At the PBEsol, at the ground state's structure level, SrCaSiO4 [Pnma] (site: Sr) shows an estimated energy of the trivalent cerium 5d state below the bottom of the conduction band of 0.57 eV. According to PBEsol, at the ground state's structure, Gd2O3 [Ia-3] (site: Gd1) has an estimated energy of the trivalent cerium 5d state below the bottom of the conduction band of 0.38 eV. At the r2SCAN+U, at the ground state's structure level, La3Si6N11 [P4bm] shows an estimated energy of the trivalent cerium 5d state below the bottom of the conduction band of 0.55 eV. According to r2SCAN+U, at the ground state's structure, Rb2GdScO4 [P2/c] has an estimated energy of the trivalent cerium 5d state below the bottom of the conduction band of 0.16 eV. At the r2SCAN+U, at the ground state's structure level, Rb2Y3BO4N2 [R-3m] shows an estimated energy of the trivalent cerium 5d state below the bottom of the conduction band of 0.55 eV. According to r2SCAN+U, at the ground state's structure, SrLuMgGa2Se6F [P312] has an estimated energy of the trivalent cerium 5d state below the bottom of the conduction band of 0.20 eV. At the r2SCAN+U, at the ground state's structure level, CaAl2SiO6 [C2] shows an estimated energy of the trivalent cerium 5d state below the bottom of the conduction band of 1.05 eV. According to r2SCAN+U, at the ground state's structure, Cs8K4La4H3F21 [P-1] has an estimated energy of the trivalent cerium 5d state below the bottom of the conduction band of 1.04 eV.